Within r²SCAN-D4//ωB97X-D3(BJ), the reactant complex of the gas-phase protolysis Mo(OH)3Cl + H2O → Mo(OH)4 + HCl (triplet) (remark: not checked against measurements) is found to have a H − H(separated reactants) at 298 K of -57.1 kJ mol⁻¹.
Within DFT-r2SCAN, vacancy-mediated migration of Sc in Ti (titanium) (P63/mmc) (Ti-site substitutional–vacancy pair, vacancy also on the Ti site) (remark: not checked against measurements; a structure wasn't relaxed in its final electronic state) is found to have a migration barrier in all three dimensions of 0.55 eV, a peak energy of the highest impurity–vacancy exchange step, measured from the most strongly bound impurity–vacancy pair of 0.29 eV and a solute–vacancy binding enthalpy at 0 K (positive when the pair is bound) of 0.17 eV.
Within DFT-r2SCAN, the Be-H pair (Be_B–H_i) in cubic boron arsenide (F-43m) (charge 0, Cs symmetry, local vibrational mode: the 5th highest of 5, in a phonon gap) (remark: its lab check passed, but had no case like this) is found to have a mode frequency (harmonic) of 361 cm-1 and an ω_harm (defect H → D) of 354 cm-1.
Within DFT-r2SCAN, nickel impurity atoms dissolved in RuSi (ruthenium monosilicide) (Pm-3m) (element-rich limits at μ_i = μ_i(pure element) or where a vacancy formation energy reaches zero, other compounds neglected) (remark: this method missed its lab check; this route is in doubt) is found to have an equilibrium activation energy Q for diffusion via Ru vacancies in the Ru-rich limit, measured from its lowest-energy site of 4.43 eV and a Si-rich equilibrium activation enthalpy of diffusion via V_Ru, with its most stable site as the zero of energy of 4.09 eV.
A F substitutional on O in orthorhombic perovskite lead zirconate (Pbam) (Wyckoff site 4g with 2 Zr and 1 Pb neighbors at an average distance of 2.21 Å) was studied in r²SCAN with HSE06 band edges (remark: the carriers may be the host's own; the host's gap is unsure; the carriers probably lie mostly on the host's atoms; this method missed its lab check), where its trap level E_t − E_v (+1/−1) equals 3.56 eV and its trap depth E_c − E_t (+1/−1) equals 0.30 eV.
Within r²SCAN-D4/SMD//B3LYP-D4, the aqueous cleavage of the Si-H bond of SiH(SiH3)(OH)-H (a cluster model of silicon) by OH⁻ (3 further explicit waters, etchant at 1 mol/L, associative path) (remark: this method missed its lab check) is found to have an overall free-energy barrier ΔG‡ (25 °C, largest climb from the reactants or any earlier minimum) of 53.6 kJ mol⁻¹ and a log10 of the reaction rate per bond in 1/s from the Eyring equation at 25 °C with 1 M etchant of 3.4.
The ligand transfer F* + TiBr4 → Br* + TiFBr3, which hands Br to a top Zr atom (originally bonded to 6 F) on beta-ZrF4 (100) (cell area 1.54 nm²) was studied in r²SCAN+rVV10 (remark: not checked against measurements), where its energy of the lowest-energy bound state located relative to the separated reactants equals -1.02 eV and its ΔE from the most strongly bound state found to the isolated products equals 1.09 eV.
Within LAK on r²SCAN geometries, an O atom (bonded to 3 In and 1 Ga at 2.00 to 2.34 Å) in a-In–Ga–Zn–O with cation ratio In:Ga:Zn = 10:1:1 (sample 6, generated by quenching, no defect introduced) (remark: such values missed their lab check; a learned potential made the glass) is found to have an oxygen-17 quadrupolar coupling C_Q of -2.50 MHz.